Simulation summary

| Compound | Symmetry | System | Method | Atomic volume [Å³ per atom] |
|---|---|---|---|---|
| TiNb2TaO8 | Pm | +2.4% biaxial strain in the (010) plane | SevenNet-0 (machine-learned potential) | 12.2 |